Computed values

Crystal  Theory  Remark  Result
junction between GaAs and Ga<sub>0.3125</sub>Al<sub>0.6875</sub>As, coherently strained to (001)-oriented GaAs  HSE06 + SOC  -  CBM of Ga0.3125Al0.6875As relative to GaAs 0.253 eV; VBM of GaAs relative to Ga0.3125Al0.6875As 0.397 eV; calculated band gap E<sub>g</sub> of GaAs 1.30 eV; calculated band gap E<sub>g</sub> of Ga0.3125Al0.6875As 1.95 eV
junction between In<sub>0.25</sub>Ga<sub>0.75</sub>As<sub>0.4375</sub>P<sub>0.5625</sub> and In<sub>0.25</sub>Al<sub>0.625</sub>Ga<sub>0.125</sub>As<sub>0.1875</sub>P<sub>0.8125</sub>, coherently strained to (001)-oriented GaAs  HSE06 + SOC  -  CBM of In<sub>0.25</sub>Al<sub>0.625</sub>Ga<sub>0.125</sub>As<sub>0.1875</sub>P<sub>0.8125</sub> relative to In<sub>0.25</sub>Ga<sub>0.75</sub>As<sub>0.4375</sub>P<sub>0.5625</sub> -0.00485 eV; VBM of In<sub>0.25</sub>Ga<sub>0.75</sub>As<sub>0.4375</sub>P<sub>0.5625</sub> relative to In<sub>0.25</sub>Al<sub>0.625</sub>Ga<sub>0.125</sub>As<sub>0.1875</sub>P<sub>0.8125</sub> 0.431 eV; calculated band gap E<sub>g</sub> of In<sub>0.25</sub>Ga<sub>0.75</sub>As<sub>0.4375</sub>P<sub>0.5625</sub> 1.60 eV; calculated band gap E<sub>g</sub> of In<sub>0.25</sub>Al<sub>0.625</sub>Ga<sub>0.125</sub>As<sub>0.1875</sub>P<sub>0.8125</sub> 2.02 eV
junction between Ga<sub>0.25</sub>In<sub>0.75</sub>As and Al<sub>0.4375</sub>In<sub>0.5625</sub>P, coherently strained to (001)-oriented InP  HSE06 + SOC  -  CBM of Al0.4375In0.5625P relative to Ga0.25In0.75As 0.815 eV; VBM of Ga0.25In0.75As relative to Al0.4375In0.5625P 0.575 eV; calculated band gap E<sub>g</sub> of Ga0.25In0.75As 0.448 eV; calculated band gap E<sub>g</sub> of Al0.4375In0.5625P 1.84 eV
junction between Ga<sub>0.8125</sub>In<sub>0.1875</sub>N and Ga<sub>0.125</sub>Al<sub>0.875</sub>N, coherently strained to (0001)-oriented Al<sub>0.1875</sub>Ga<sub>0.8125</sub>N  HSE06 + SOC  -  CBM of Ga0.125Al0.875N relative to Ga0.8125In0.1875N 1.69 eV; calculated band gap E<sub>g</sub> of Ga0.8125In0.1875N 2.39 eV; calculated band gap E<sub>g</sub> of Ga0.125Al0.875N 4.90 eV
junction between GaSb and Al<sub>0.9375</sub>In<sub>0.0625</sub>As, coherently strained to (110)-oriented In<sub>0.55</sub>Ga<sub>0.45</sub>As  HSE06 + SOC  -  CBM of Al0.9375In0.0625As relative to GaSb 0.0808 eV; VBM of GaSb relative to Al0.9375In0.0625As 1.31 eV; calculated band gap E<sub>g</sub> of GaSb 0.397 eV; calculated band gap E<sub>g</sub> of Al0.9375In0.0625As 1.79 eV
junction between Al<sub>0.3125</sub>In<sub>0.6875</sub>P and ZnSe, coherently strained to (110)-oriented Ge  HSE06 + SOC  this method failed a lab check: barrier for electrons  CBM of ZnSe relative to Al0.3125In0.6875P -0.128 eV
In0.5Al0.3125Ga0.1875As/In0.1875Ga0.8125As0.1875Sb0.8125 on InP(001)  HSE06 + SOC  -  CBM of In<sub>0.1875</sub>Ga<sub>0.8125</sub>As<sub>0.1875</sub>Sb<sub>0.8125</sub> relative to In<sub>0.5</sub>Al<sub>0.3125</sub>Ga<sub>0.1875</sub>As 0.294 eV; VBM of In<sub>0.5</sub>Al<sub>0.3125</sub>Ga<sub>0.1875</sub>As relative to In<sub>0.1875</sub>Ga<sub>0.8125</sub>As<sub>0.1875</sub>Sb<sub>0.8125</sub> -0.969 eV; calculated band gap E<sub>g</sub> of In<sub>0.5</sub>Al<sub>0.3125</sub>Ga<sub>0.1875</sub>As 1.11 eV; calculated band gap E<sub>g</sub> of In<sub>0.1875</sub>Ga<sub>0.8125</sub>As<sub>0.1875</sub>Sb<sub>0.8125</sub> 0.438 eV
junction between In<sub>0.625</sub>Al<sub>0.25</sub>Ga<sub>0.125</sub>As and In<sub>0.25</sub>Al<sub>0.75</sub>As<sub>0.8125</sub>Sb<sub>0.1875</sub>, coherently strained to (001)-oriented InP  HSE06 + SOC  -  CBM of In<sub>0.25</sub>Al<sub>0.75</sub>As<sub>0.8125</sub>Sb<sub>0.1875</sub> relative to In<sub>0.625</sub>Al<sub>0.25</sub>Ga<sub>0.125</sub>As 0.670 eV; VBM of In<sub>0.625</sub>Al<sub>0.25</sub>Ga<sub>0.125</sub>As relative to In<sub>0.25</sub>Al<sub>0.75</sub>As<sub>0.8125</sub>Sb<sub>0.1875</sub> 0.0580 eV; calculated band gap E<sub>g</sub> of In<sub>0.625</sub>Al<sub>0.25</sub>Ga<sub>0.125</sub>As 0.924 eV; calculated band gap E<sub>g</sub> of In<sub>0.25</sub>Al<sub>0.75</sub>As<sub>0.8125</sub>Sb<sub>0.1875</sub> 1.65 eV